Calculated properties

SevenNet-0 (machine-learned potential) run on ScNi5 (P6/mmm), +2.4% isotropic strain within the (10-10) plane finished: total energy per atom referenced to zero strain = 12.69 meV per atom, ⟨σ_∥⟩ (tension positive) = 6.449 GPa
PET-OMAD-S (machine-learned potential) run on ordered Hf0.75Zr0.25O2 (P-4m2), biaxially strained by +2.4% in the (001) plane, cell otherwise fixed finished: total energy per atom referenced to zero strain = 22.11 meV per atom, ⟨σ_∥⟩ (tension positive) = 13.02 GPa
PBEsol run on ZnSc2O4 (Fd-3m), -2% biaxial strain in the (001) plane finished: total energy per atom referenced to zero strain = 7.235 meV per atom, ⟨σ_∥⟩ (tension positive) = -5.029 GPa
PBE run on Mg3Al4 (C2/m), +1% isotropic strain within the (001) plane (remark: doubtful: it includes the strain energy of another functional's geometry) finished: total energy per atom referenced to zero strain = -2.089 meV per atom
LDA run on GeBi2Te4 (R-3m), -2% isotropic strain within the (0001) plane finished: total energy per atom referenced to zero strain = 6.225 meV per atom, ⟨σ_∥⟩ (tension positive) = -1.623 GPa
GFN1-xTB (tight binding) run on ordered PbSe0.75Te0.25 (C2/m), +1.5% isotropic strain within the (100) plane finished: total energy per atom referenced to zero strain = 3.137 meV per atom, ⟨σ_∥⟩ (tension positive) = 1.235 GPa
MACE-MPA-0 (machine-learned potential) run on YBiCr2O6 (R3), +3.6% isotropic strain within the (0001) plane finished: total energy per atom referenced to zero strain = 27.73 meV per atom, ⟨σ_∥⟩ (tension positive) = 9.573 GPa
MACE-MPA-0 (machine-learned potential) run on orthorhombic Sb2O3 (Pccn), biaxially strained by +4.5% in the (001) plane, cell otherwise fixed finished: total energy per atom referenced to zero strain = 11.30 meV per atom, ⟨σ_∥⟩ (tension positive) = 1.814 GPa
MACE-MPA-0 (machine-learned potential) run on V5B2Si (I4/mcm), [110] axis strained by +3%, remaining dimensions unchanged finished: total energy per atom referenced to zero strain = 12.67 meV per atom, tension-positive uniaxial stress = 11.62 GPa
GFN1-xTB (tight binding) run on ordered Zr0.25Ti0.75N (Cmmm), +1.6% isotropic strain within the (001) plane finished: total energy per atom referenced to zero strain = 6.988 meV per atom, ⟨σ_∥⟩ (tension positive) = 6.763 GPa
PET-OMAD-S (machine-learned potential) run on Cd4Te3Se (P-43m), +3% biaxial strain in the (111) plane finished: total energy per atom referenced to zero strain = 12.92 meV per atom, ⟨σ_∥⟩ (tension positive) = 2.072 GPa
PET-MAD-S 1.6 (machine-learned potential) run on rutile TiO2 (P4_2/mnm), +1% isotropic strain within the (001) plane finished: total energy per atom referenced to zero strain = 2.253 meV per atom, ⟨σ_∥⟩ (tension positive) = 3.406 GPa